DFT results

Compound, System, Functional, r(Ru–O) of the reacting bond in the first reactant [Å], Mayer bond order of the reacting Ru-O bond in the first reactant, Hirshfeld atomic charge on ruthenium in reactant 1 [e], Internuclear distance of the reacting Al–C bond in the second reactant [Å], MBO of the reacting Al–C bond in reactant 2, Hirshfeld charge of the aluminum atom in the second reactant [e]
gas-phase ligand exchange Ru(acac)2(CO)2 + Al(CH3)3 → Ru(acac)(CH3)(CO)2 + Al(acac)(CH3)2, acac: acetylacetonate, ωB97X-D3(BJ), 2.05, 0.96, 0.45, 1.96, 1.05, 0.59